{"compound": "Pd4BiSe", "space_group": "C2/m, monoclinic", "system": "Mn substituting for Pd (next to 1 Bi, 7 Pd and 3 Se), 1 in 16", "method": "MACE-MPA-0 (machine-learned potential)", "substitution energy [eV]": 0.02}
{"compound": "Sr3CaO4", "space_group": "Cmmm, orthorhombic", "system": "P substituting for O (next to 2 Ca and 4 Sr), 1 in 16", "method": "WC", "calculated widest gap near the Fermi level [eV]": 1.816, "calculated gap between filled and empty levels [eV]": 0.000}